Calculated properties

Crystal, System, Theory, Remark, Shortest P-O distance from the solute [Å], Bader charge of the P solute [e], Voronoi volume of the P solute [Å³]
P at the Ru(0001)/O-terminated α-quartz SiO₂(0001) coincidence interface, "lowest-energy site, one solute atom per 0.82 nm², 13:4 surface unit cell match, twist angle 13.9°, SiO₂ strain -0.9% and -0.9%", r2SCAN, "an idealized interface, with no sites tried inside the SiO2", 1.58, 1.69, 10.6